According to r2SCAN ΔSCF on r2SCAN+rVV10 geometries, a surface Hf atom (bonded to 6 O, and to O of the adsorbate; 1.1 Å below the adsorbate-free surface's top heavy atom) beside the adsorbed product of the step MoO2Cl2 → MoO2Cl* + Cl* on bare monoclinic-phase HfO2 (-111) substrate (coverage 0.76 per nm²) (remark: its lab check passed, but had no case like this; its calibration, in a metal, may not carry over; the product may have lower forms; less sure for a transition metal in a compound) has a Hf 4f7/2 BE (vs. E_vac of the adsorbate-free surface, one-point calibration to experiment) of 21.46 eV.